{"compound": "Y3N2", "space_group": "R-3m", "system": "(11-20) face, 3.5 Å thin film", "method": "DFT-r2SCAN", "surface energy γ [J/m^2]": 1.01}
{"compound": "Hg4Cd2S3Se3", "space_group": "Cm", "method": "DFT-r2SCAN", "length of lattice vector a [angstrom]": 18.57, "cell length b [angstrom]": 4.284, "c [angstrom]": 8.565, "density [g/cc]": 6.814, "mean nearest-neighbor separation [angstrom]": 2.597, "lattice parameter β (conventional cell) [deg]": 103.3}
{"compound": "PtCo2", "space_group": "I4/mmm", "system": "neutral cobalt vacancy defect, Pt-rich limit, 27-atom supercell", "method": "DFT (LDA)", "remark": "doubtful: it includes the strain energy of another functional's geometry", "formation energy [eV]": 1.91}
{"compound": "AgAu5", "space_group": "Cmmm", "system": "(100) face, 12.4 Å thin film", "method": "DFT-r2SCAN", "work function φ [eV]": 4.89}
{"compound": "Ca2Zn2In", "space_group": "P4/mbm", "system": "Mg substituting for In, 1 in 6", "method": "DFT (LDA)", "density of states within about 0.4 eV of the Fermi energy [states/eV per atom]": 0.615}
{"compound": "GaCu2LaGe", "space_group": "I4mm", "method": "r²SCAN+SOC", "density of states within about 0.4 eV of the Fermi energy [states/eV per atom]": 0.368}
{"compound": "PdTeI", "space_group": "P4_2/mmc", "method": "optB86b-vdW", "density of states within about 0.4 eV of the Fermi energy [states/eV per atom]": 0.518}
{"compound": "Ag8Rh", "space_group": "I4/mmm", "system": "neutral silver vacancy defect (next to 11 Ag and 1 Rh), 27-site supercell", "method": "SG4", "density of states within about 0.4 eV of the Fermi energy [states/eV per atom]": 0.523}
{"compound": "ordered Si0.5Sn0.5", "space_group": "I2_13", "system": "(001) face, 14.3 Å thick hydrogen-passivated film", "method": "DFT-HSE06", "remark": "doubtful: it includes the strain energy of another functional's geometry", "surface energy γ relative to the bulk crystal and gas-phase H2 [J/m^2]": -0.035}
{"compound": "SnK4O4", "space_group": "P-1", "system": "strontium on the potassium site (site 4 of 4), site fraction 1/16", "method": "DFT-HSE06", "substitution energy [eV]": -0.70}
{"compound": "ZrTe2", "space_group": "C2/m", "method": "DFT-r2SCAN", "shortest interatomic contact [angstrom]": 2.891}
{"compound": "HfInAgS3", "space_group": "Cmcm", "system": "(010) face, 22.5 Å thin film", "method": "rMS-RPBEl", "valence band maximum below the vacuum level [eV]": 4.75}